{"compound": "Na2KTlF6", "space_group": "Fm-3m", "method": "GGA-PBEsol", "lowest zone-center optical phonon frequency (negative if imaginary) [cm^-1]": -132.4, "ε_∞ (isotropic average)": 2.036, "zero-frequency electronic refractive index (directional average)": 1.427, "linear birefringence (e-ray index minus o-ray index)": 0.000}
{"compound": "NiFeSe2", "space_group": "P-4m2", "method": "DFT-LDA", "remark": "not the ground state; doubtful", "volume per atom [Å³ per atom]": 16.5}
{"compound": "Hf8O13", "space_group": "R-3", "method": "vdW-DF2", "formation energy per atom [eV atom⁻¹]": -3.44}
{"compound": "VO (vanadium monoxide)", "space_group": "I4/mmm", "system": "at 2 gigapascals", "method": "rSCAN", "net spin moment [Bohr magnetons per atom]": 0.00}
{"compound": "Ge2SiC", "space_group": "P3m1", "system": "at 0.5 gigapascals", "method": "DFT-LDA", "N(E) within ~0.2 eV of E_F [states/eV per atom]": 0.403, "Fermi-surface average of v_F [10⁵ m/s]": 6.629}
{"compound": "monoclinic zirconium dioxide", "method": "GGA-PBEsol", "CBM effective mass [m0]": 1.63}
{"compound": "AlB3N4", "space_group": "P3m1", "system": "+1% biaxial strain in the (11-20) plane", "method": "GGA-PBE", "length of lattice vector a [Å]": 2.724, "lattice constant c [Å]": 9.067, "theoretical density [g/cc]": 3.313, "average nearest-neighbor distance ⟨d_NN⟩ [Å]": 1.600, "distance from nitrogen to the closest atom in its first coordination shell [Å]": 1.539, "distance from N to its farthest first-shell neighbor [Å]": 1.673}
{"compound": "AgIn", "space_group": "P4/mmm", "method": "DFT-LDA", "N(E) within ~0.2 eV of E_F [states/eV per atom]": 0.335, "Fermi-surface average of v_F [10⁵ m/s]": 11.69}
{"compound": "Zr2MoTiSe8", "system": "2D sheet", "method": "HSE06 hybrid DFT", "net spin moment [Bohr magnetons per atom]": 0.04}
{"compound": "CrNbS4", "space_group": "P-6m2", "system": "+1% biaxial strain in (0001), no Poisson relaxation", "method": "revTPSS", "remark": "doubtful", "N(E) within ~0.2 eV of E_F [states/eV per atom]": 0.515}
{"compound": "BeCd2HgSe4", "space_group": "Pmm2", "method": "PET-OMat-S (machine-learned potential)", "volume per atom [Å³ per atom]": 26.4}
{"compound": "epsilon-iron monosilicide", "space_group": "P213", "method": "RPBE", "calculated E_gap [eV]": 0.16, "expt.": "band gap 0.05 eV (B20, at low temperature, approximate)"}